{"formula": "Zr-Al compound ZrAl₃", "sg": "I4/mmm", "case": "cleavage along the (110) plane, D0_23, cut dividing a single atomic plane's atoms between the two fracture surfaces, both Al-terminated", "xc": "r2SCAN+rVV10 on r2SCAN geometries", "remark": "not checked against measurements; r2SCAN probably overstates the clean faces' magnetism", "relaxed work of separation (both faces together, in the 1×1 cell) [J/m²]": 3.64}
{"formula": "interstitial O in amorphous In-Ga-Zn oxide (In:Ga:Zn = 2:1:3)", "case": "at a site where it rests at charge 0 as a peroxide ion, with O bonded to Zn at 1.95 Å, Zn at 2.13 Å, In at 2.24 Å, and O bonded to Zn at 2.02 Å, Ga at 2.16 Å, Zn at 2.47 Å", "xc": "HSE06 (relaxed in HSE06)", "remark": "a learned potential made the glass; not checked against measurements, and a related check on crystals missed; one site in one model; a lower form of another sort isn't counted", "transition level below conduction band (0/-1) [eV]": 0.15, "transition level below conduction band (-1/-2) [eV]": 1.54, "transition level above valence band (-1/-2) [eV]": 0.70}